Computed values

Crystal, Symmetry, System, Functional, Result
Ti4Zr4CN, C2/m, -, PBEsol, lowest Γ-point phonon frequency excluding acoustic modes (imaginary reported as negative) 31.31 cm⁻¹
Sc3AsSeS, Imm2, "-1.5% biaxial strain in the (001) plane, other dimensions held", HSE06, calculated Eg 0.00 eV